DFT results

Crystal & Space group & Case & Method & Remark & Top optical phonon [cm⁻¹] \\
\hline
Cd2Zn3S2Se3 & Imm2 & +1.5% biaxial strain in the (001) plane, other dimensions held & PBEsol & without LO-TO splitting & 285 \\
IBr & P21/c & at 1 GPa & HSE06+D3(BJ) & doubtful: it relaxed to a cell whose proportions differ from the given one's by over 8%; without LO-TO splitting & 246 \\
CaGa3 & Pm-3m & - & PBEsol+D3(BJ) & without LO-TO splitting & 252 \\
LiBiOSe & P4/nmm & - & r²SCAN & without LO-TO splitting & 474 \\